Relaxed structures from a DFT study of Sc on Se's site in free-standing monolayer 2H-WSe2

They can include metastable forms and reference structures, such as a clean host or a free molecule. Learned potentials proposed many of the starting structures, and made any amorphous part.

A slab (ScSe71W36, charge -1), relaxed in HSE06:
108
Lattice="19.7233 0 0 -9.8616 17.0809 0 0 0 19" pbc="T T F"
Se -0.002 1.896 7.649
Se 3.327 1.875 7.737
Se 16.392 1.873 7.736
Se -1.646 4.79 7.737
Se 1.644 4.788 7.738
Se -8.179 16.106 7.736
Se 8.174 16.104 7.735
Se 6.579 1.9 7.832
Se 9.86 1.898 7.85
Se 13.141 1.899 7.832
Se 4.933 4.745 7.824
Se 14.787 4.744 7.823
Se -3.295 7.593 7.831
Se -0.001 7.616 7.808
Se 3.292 7.592 7.832
Se -4.934 10.435 7.848
Se -1.647 10.443 7.838
Se 1.645 10.443 7.838
Se 4.931 10.435 7.85
Se -6.576 13.276 7.83
Se -3.283 13.277 7.837
Se -0.002 13.283 7.843
Se 3.28 13.277 7.838
Se 6.572 13.275 7.831
Se 9.86 13.279 7.823
Se -4.908 16.117 7.807
Se -1.637 16.128 7.838
Se 1.634 16.128 7.838
Se 4.904 16.116 7.808
Se 8.218 4.743 7.851
Se 11.502 4.743 7.851
Se 6.574 7.591 7.851
Se 9.86 7.589 7.857
Se 13.146 7.591 7.85
Se 8.216 10.434 7.85
Se 11.504 10.435 7.85
W -0.004 0.022 9.324
W -1.625 2.831 9.326
W 1.619 2.83 9.329
W 3.282 0.002 9.418
W 16.439 0 9.418
W -0.001 5.686 9.419
W 4.906 2.839 9.466
W 8.211 2.843 9.508
W 11.509 2.843 9.508
W 14.814 2.838 9.466
W -3.272 5.674 9.465
W 3.269 5.674 9.466
W 6.567 5.688 9.504
W 9.86 5.69 9.515
W 13.154 5.688 9.504
W -4.928 8.535 9.507
W -1.644 8.538 9.487
W 1.641 8.538 9.487
W 4.925 8.534 9.508
W 8.215 8.539 9.515
W 11.505 8.539 9.515
W -6.577 11.391 9.506
W -3.288 11.386 9.504
W -0.002 11.384 9.502
W 3.284 11.386 9.505
W 6.574 11.39 9.507
W 9.86 11.393 9.503
W -4.932 14.233 9.486
W -1.646 14.233 9.502
W 1.643 14.232 9.502
W 4.928 14.232 9.487
W -8.226 14.255 9.464
W 8.223 14.255 9.465
W -3.289 17.078 9.487
W -0.002 17.077 9.505
W 3.285 17.078 9.487
Se 3.18 1.887 11.086
Se 6.538 1.895 11.147
Se 13.181 1.895 11.147
Se 16.54 1.886 11.086
Se -1.585 4.655 11.084
Se 1.581 4.654 11.086
Se 4.901 4.726 11.139
Se 14.82 4.726 11.138
Se -3.271 7.56 11.146
Se -0.002 7.555 11.121
Se 3.267 7.559 11.147
Se -6.593 13.314 11.146
Se 6.589 13.313 11.147
Se 9.861 13.317 11.137
Se -4.962 16.147 11.12
Se 4.958 16.147 11.121
Se -8.265 16.226 11.083
Se 8.261 16.226 11.086
Se 9.86 1.894 11.167
Se 8.207 4.738 11.17
Se 11.513 4.738 11.17
Se 6.564 7.584 11.17
Se 9.86 7.59 11.176
Se 13.156 7.584 11.169
Se -4.931 10.437 11.166
Se -1.644 10.427 11.16
Se 1.64 10.427 11.161
Se 4.928 10.437 11.167
Se 8.218 10.447 11.17
Se 11.503 10.447 11.169
Se -3.296 13.289 11.16
Se -0.002 13.283 11.162
Se 3.292 13.289 11.161
Se -1.654 16.133 11.161
Se 1.65 16.133 11.161
Sc -0.011 1.887 11.351

A slab (ScSe71W36, charge +2, net moment 1 μB), relaxed in rev-vdW-DF2:
108
Lattice="19.8263 0 0 -9.9132 17.1701 0 0 0 19" pbc="T T F"
Se 0.008 1.903 7.512
Se 1.672 4.803 7.649
Se 8.242 16.182 7.649
Se 3.321 1.909 7.688
Se 16.533 1.932 7.694
Se -1.667 4.748 7.694
Se 4.971 4.775 7.748
Se -0.004 7.642 7.737
Se 9.915 13.339 7.748
Se -8.253 16.201 7.688
Se -4.954 16.215 7.748
Se 4.945 16.214 7.737
Se 6.611 1.92 7.759
Se 9.916 1.915 7.772
Se 13.221 1.917 7.754
Se 8.269 4.773 7.773
Se 11.567 4.772 7.772
Se 14.865 4.772 7.755
Se -3.311 7.624 7.754
Se 3.317 7.634 7.751
Se 6.617 7.633 7.768
Se 9.917 7.629 7.776
Se 13.216 7.629 7.772
Se -4.962 10.487 7.772
Se -1.66 10.496 7.756
Se 1.653 10.496 7.752
Se 4.961 10.49 7.767
Se 8.264 10.485 7.768
Se 11.566 10.484 7.772
Se -6.619 13.346 7.758
Se 6.613 13.342 7.751
Se -3.313 13.354 7.763
Se -0.005 13.358 7.762
Se 3.302 13.352 7.752
Se -1.656 16.223 7.763
Se 1.646 16.221 7.756
W 19.777 0.075 9.261
W -1.524 2.788 9.312
W 1.562 2.867 9.262
W 3.274 0.017 9.386
W 6.594 0.012 9.44
W 9.912 0.004 9.447
W 13.221 0.008 9.43
W 16.57 0.017 9.367
W 4.936 2.873 9.421
W 14.901 2.858 9.423
W -3.285 5.698 9.423
W 0.009 5.673 9.367
W 3.288 5.698 9.414
W 6.609 5.725 9.449
W -1.657 8.578 9.43
W 1.656 8.579 9.426
W 4.959 8.578 9.448
W -3.308 11.446 9.447
W -0.002 11.442 9.439
W 3.303 11.447 9.44
W 6.616 11.448 9.448
W 9.912 11.446 9.449
W -4.974 14.316 9.44
W -1.661 14.313 9.444
W 1.655 14.312 9.439
W 4.964 14.308 9.427
W 8.275 14.335 9.414
W 11.546 14.32 9.42
W 8.257 2.865 9.454
W 11.578 2.864 9.453
W 9.918 5.723 9.46
W 13.223 5.72 9.452
W 8.264 8.583 9.458
W 11.568 8.581 9.46
W 14.875 8.573 9.453
W 13.212 11.448 9.454
Se 3.206 1.918 11.077
Se 6.582 1.917 11.121
Se 9.918 1.909 11.132
Se 13.253 1.906 11.119
Se 16.642 1.9 11.053
Se -1.586 4.67 11.053
Se 1.591 4.688 11.063
Se 4.939 4.769 11.113
Se 8.258 4.77 11.139
Se 11.576 4.765 11.14
Se 14.895 4.755 11.116
Se -3.285 7.601 11.119
Se 0 7.584 11.079
Se 3.29 7.605 11.11
Se 6.606 7.63 11.137
Se 9.915 7.63 11.145
Se 13.226 7.624 11.14
Se -4.955 10.488 11.132
Se -1.65 10.482 11.122
Se 1.65 10.482 11.118
Se 4.954 10.494 11.126
Se 8.261 10.496 11.137
Se 11.564 10.495 11.138
Se -6.63 13.373 11.121
Se -3.317 13.361 11.125
Se -0.001 13.355 11.12
Se 3.313 13.362 11.119
Se 6.625 13.38 11.11
Se 9.905 13.37 11.113
Se -4.994 16.238 11.103
Se -1.664 16.223 11.125
Se 1.662 16.22 11.122
Se 4.998 16.24 11.079
Se -8.319 16.295 11.077
Se 8.302 16.31 11.063
Sc 0.471 1.633 11.488

A slab (ScSe71W36, charge +1, net moment 2 μB), relaxed in rev-vdW-DF2:
108
Lattice="19.8263 0 0 -9.9132 17.1701 0 0 0 19" pbc="T T F"
Se 0.001 1.908 7.54
Se 3.327 1.908 7.698
Se 16.5 1.908 7.698
Se -1.664 4.788 7.698
Se 1.664 4.79 7.697
Se -8.25 16.197 7.698
Se 8.249 16.196 7.696
Se 6.611 1.917 7.79
Se 9.913 1.914 7.807
Se 13.215 1.917 7.79
Se 4.965 4.774 7.784
Se 8.264 4.772 7.809
Se 11.563 4.772 7.809
Se 14.862 4.774 7.785
Se -3.314 7.628 7.79
Se 0 7.647 7.768
Se 3.314 7.629 7.789
Se 6.613 7.632 7.809
Se 9.914 7.631 7.815
Se 13.214 7.632 7.81
Se -4.962 10.489 7.808
Se -1.657 10.495 7.794
Se 1.656 10.495 7.793
Se 4.962 10.49 7.806
Se 8.263 10.489 7.809
Se 11.564 10.489 7.809
Se -6.616 13.348 7.79
Se -3.305 13.35 7.794
Se 3.304 13.35 7.793
Se 6.615 13.347 7.789
Se 9.914 13.345 7.784
Se -0.001 13.354 7.797
Se -4.944 16.208 7.769
Se -1.649 16.219 7.794
Se 1.648 16.219 7.793
Se 4.942 16.208 7.767
W -0.001 0.087 9.297
W -1.575 2.816 9.298
W 1.577 2.819 9.296
W 3.274 0.017 9.398
W 16.551 0.016 9.396
W 4.925 2.86 9.449
W 14.902 2.859 9.449
W -3.286 5.696 9.449
W 0 5.689 9.397
W 3.287 5.697 9.448
W -8.276 14.337 9.449
W 8.275 14.336 9.448
W 6.601 0.006 9.465
W 9.913 0.002 9.481
W 13.225 0.006 9.464
W 8.253 2.863 9.487
W 11.573 2.863 9.487
W 6.605 5.721 9.485
W 9.913 5.723 9.496
W 13.222 5.72 9.486
W -4.954 8.577 9.487
W -1.654 8.575 9.465
W 1.654 8.575 9.464
W 4.954 8.577 9.486
W 8.261 8.585 9.496
W 11.566 8.585 9.496
W -3.306 11.446 9.481
W 0 11.442 9.476
W 3.306 11.446 9.48
W -6.614 11.453 9.487
W 6.614 11.453 9.486
W 9.913 11.452 9.485
W -4.966 14.312 9.465
W -1.657 14.311 9.476
W 1.656 14.311 9.476
W 4.965 14.312 9.464
Se 3.184 1.901 11.085
Se 6.572 1.91 11.148
Se 13.255 1.909 11.148
Se 16.643 1.899 11.085
Se -1.584 4.668 11.085
Se 1.586 4.67 11.084
Se 4.931 4.755 11.143
Se 14.896 4.754 11.144
Se -3.287 7.598 11.148
Se 0 7.585 11.117
Se 3.287 7.599 11.147
Se -6.629 13.386 11.148
Se 6.628 13.385 11.147
Se 9.912 13.384 11.143
Se -4.997 16.24 11.118
Se 4.996 16.239 11.117
Se -8.316 16.324 11.086
Se 8.314 16.323 11.084
Se 9.913 1.907 11.165
Se 8.253 4.766 11.173
Se 11.574 4.765 11.173
Se 6.602 7.626 11.172
Se 9.913 7.631 11.179
Se 13.225 7.626 11.173
Se -4.956 10.493 11.165
Se -1.651 10.48 11.155
Se 1.651 10.48 11.155
Se 4.956 10.493 11.164
Se 8.262 10.501 11.172
Se 11.564 10.501 11.173
Se -3.315 13.362 11.156
Se 0 13.354 11.155
Se 3.314 13.362 11.155
Se -1.664 16.221 11.155
Se 1.664 16.221 11.155
Sc 0.006 1.906 11.46

A slab (ScSe71W36, net moment 1 μB), relaxed in rev-vdW-DF2:
108
Lattice="19.8263 0 0 -9.9132 17.1701 0 0 0 19" pbc="T T F"
Se -0.009 1.901 7.589
Se 3.302 1.91 7.736
Se 16.495 1.897 7.713
Se -1.66 4.828 7.687
Se 1.654 4.767 7.736
Se -8.214 16.179 7.686
Se 8.237 16.196 7.711
Se 6.604 1.914 7.805
Se 9.911 1.913 7.823
Se 13.217 1.917 7.806
Se 4.952 4.766 7.807
Se 8.256 4.768 7.826
Se 11.559 4.769 7.821
Se 14.861 4.773 7.789
Se -3.313 7.639 7.794
Se 3.308 7.623 7.806
Se 6.606 7.626 7.826
Se 9.908 7.627 7.827
Se 13.212 7.631 7.815
Se 0.006 7.656 7.776
Se -4.957 10.491 7.811
Se -1.65 10.502 7.801
Se 1.661 10.5 7.808
Se 4.96 10.487 7.823
Se 8.258 10.486 7.821
Se 11.564 10.486 7.815
Se -6.605 13.342 7.793
Se 6.616 13.348 7.805
Se 9.912 13.343 7.788
Se -3.295 13.351 7.8
Se 0.008 13.358 7.811
Se 3.309 13.353 7.812
Se -4.932 16.208 7.775
Se -1.641 16.219 7.808
Se 1.654 16.22 7.812
Se 4.948 16.21 7.786
W 0.042 0.029 9.298
W -1.601 2.882 9.3
W 16.547 0.013 9.414
W 1.546 2.802 9.363
W -3.288 5.707 9.449
W -0.014 5.708 9.408
W -8.267 14.329 9.448
W -6.629 17.165 9.407
W 6.607 0.002 9.477
W 9.917 0.001 9.497
W 13.229 0.006 9.482
W 4.921 2.85 9.468
W 8.249 2.859 9.502
W 11.572 2.862 9.5
W 14.902 2.865 9.457
W 3.278 5.698 9.469
W 6.597 5.716 9.502
W 9.91 5.72 9.508
W 13.222 5.722 9.492
W -4.954 8.582 9.49
W -1.651 8.585 9.47
W 1.654 8.582 9.478
W 4.949 8.575 9.502
W 8.257 8.582 9.508
W 11.564 8.584 9.502
W -6.61 11.449 9.49
W -3.301 11.448 9.487
W 0.003 11.447 9.488
W 3.308 11.448 9.497
W 9.914 11.45 9.491
W 6.613 11.451 9.5
W -4.955 14.309 9.469
W -1.65 14.31 9.488
W 1.66 14.312 9.493
W 4.968 14.315 9.482
W 8.281 14.332 9.456
Se 3.181 1.884 11.101
Se 16.641 1.915 11.104
Se -1.596 4.695 11.095
Se 1.571 4.675 11.102
Se 14.898 4.763 11.148
Se -3.288 7.605 11.149
Se -0.003 7.596 11.128
Se -6.623 13.381 11.148
Se 9.922 13.38 11.147
Se -4.988 16.23 11.127
Se 5 16.24 11.136
Se -8.297 16.3 11.094
Se 8.327 16.313 11.103
Se 6.57 1.903 11.164
Se 9.913 1.907 11.179
Se 13.257 1.915 11.159
Se 4.92 4.747 11.16
Se 8.249 4.763 11.185
Se 11.574 4.767 11.181
Se 3.282 7.599 11.165
Se 6.598 7.623 11.185
Se 9.913 7.63 11.187
Se 13.226 7.628 11.176
Se -4.953 10.494 11.169
Se -1.65 10.484 11.164
Se 1.651 10.485 11.169
Se 4.957 10.492 11.179
Se 8.264 10.5 11.181
Se 11.567 10.5 11.176
Se -3.311 13.36 11.163
Se 0.003 13.356 11.169
Se 3.318 13.364 11.172
Se 6.635 13.384 11.159
Se -1.66 16.219 11.169
Se 1.667 16.223 11.172
Sc -0.251 1.755 11.411

A slab (ScSe71W36, charge -1), relaxed in rev-vdW-DF2:
108
Lattice="19.8263 0 0 -9.9132 17.1701 0 0 0 19" pbc="T T F"
Se 0.001 1.908 7.624
Se 3.34 1.89 7.718
Se 16.49 1.89 7.719
Se -1.654 4.808 7.717
Se 1.653 4.806 7.72
Se -8.228 16.197 7.719
Se 8.227 16.195 7.716
Se 6.613 1.911 7.811
Se 9.914 1.91 7.829
Se 13.215 1.911 7.81
Se 4.957 4.769 7.804
Se 8.261 4.769 7.829
Se 11.565 4.769 7.829
Se 14.87 4.769 7.804
Se -3.309 7.633 7.809
Se 3.309 7.632 7.81
Se 6.609 7.631 7.829
Se 9.913 7.631 7.835
Se 13.217 7.632 7.829
Se 0 7.654 7.789
Se -4.958 10.492 7.828
Se -1.655 10.5 7.815
Se 1.655 10.5 7.815
Se 4.958 10.491 7.828
Se 8.261 10.493 7.829
Se 11.566 10.493 7.829
Se -3.3 13.349 7.816
Se 3.3 13.349 7.815
Se 6.61 13.35 7.809
Se -6.61 13.351 7.81
Se 0 13.355 7.821
Se 9.914 13.355 7.803
Se -4.937 16.205 7.79
Se -1.645 16.215 7.816
Se 1.645 16.215 7.815
Se 4.937 16.205 7.788
W -0.003 0.039 9.333
W -1.615 2.844 9.335
W 1.619 2.838 9.336
W 3.295 0.008 9.419
W 16.534 0.005 9.418
W -0.003 5.71 9.419
W 6.609 -0.001 9.486
W 13.218 0 9.485
W 4.929 2.852 9.466
W 8.254 2.859 9.506
W 11.573 2.859 9.505
W 14.898 2.852 9.465
W -3.282 5.704 9.465
W 3.282 5.704 9.465
W 6.601 5.719 9.502
W 9.913 5.721 9.513
W 13.225 5.719 9.502
W -4.951 8.58 9.505
W -1.652 8.586 9.485
W 1.652 8.585 9.485
W 4.95 8.58 9.505
W 8.259 8.586 9.512
W 11.568 8.587 9.512
W -3.302 11.448 9.503
W 0 11.445 9.499
W 3.302 11.448 9.502
W -6.61 11.455 9.505
W 6.61 11.454 9.505
W 9.913 11.456 9.502
W -8.267 14.338 9.465
W -4.956 14.309 9.486
W -1.653 14.31 9.499
W 1.654 14.309 9.499
W 4.956 14.309 9.484
W 8.267 14.337 9.464
W 0 17.168 9.503
Se 3.197 1.899 11.112
Se 16.634 1.899 11.109
Se -1.59 4.679 11.111
Se 1.59 4.679 11.109
Se 0 7.595 11.138
Se -4.988 16.235 11.139
Se 4.989 16.235 11.137
Se -8.309 16.317 11.109
Se 8.308 16.315 11.11
Se 6.574 1.906 11.167
Se 9.914 1.906 11.183
Se 13.254 1.906 11.165
Se 4.925 4.752 11.156
Se 8.251 4.765 11.187
Se 11.576 4.765 11.187
Se 14.901 4.751 11.155
Se -3.285 7.601 11.165
Se 3.285 7.6 11.166
Se 6.6 7.625 11.187
Se 9.913 7.631 11.192
Se 13.227 7.625 11.187
Se -4.955 10.494 11.183
Se -1.65 10.484 11.178
Se 1.65 10.484 11.178
Se 4.955 10.494 11.183
Se 8.262 10.504 11.187
Se 11.565 10.505 11.187
Se -6.626 13.387 11.166
Se -3.311 13.361 11.179
Se 0 13.354 11.178
Se 3.312 13.361 11.178
Se 6.626 13.387 11.165
Se 9.913 13.391 11.156
Se -1.661 16.219 11.179
Se 1.661 16.219 11.178
Sc -0.003 1.902 11.376
